| Crystal | Case | Method | Remark | log10 θ_mol,eq (fractional, non-reactive) at 250 °C |
|---|---|---|---|---|
| methylated a-SiO2 (SiOCH model) with 2.8 Si-CH3 and 1.4 OH per nm² | SiH3Cl adsorbed, cell footprint 1.45 nm², gas pressure set to 10 Pa | transition-state theory on r²SCAN+rVV10 | not checked against measurements; one patch of a glass that a learned potential made; the slab may have a lower form | -7.8 |